Simulation summary

- diffusion of the interstitial C along the coincidence interface of tetragonal MoSi2(110) with two sheets of graphene, graphene strained by 2.1% and 1.8% to fit a 4:13 surface-cell match at 13.9° rotation: r2SCAN+rVV10 (remark: the same calculation in r2SCAN missed its lab check; an idealized interface) segregation energy from the same defect in bulk MoSi2 (negative if bound) -3.91 eV
- diffusion of the pair of substitutional As and a vacancy on Si sites along the (103)[010] symmetric tilt grain boundary in C11b MoSi2: DFT (r2SCAN) (remark: not checked against measurements) segregation energy from the same defect in bulk MoSi2 (negative if bound) -1.42 eV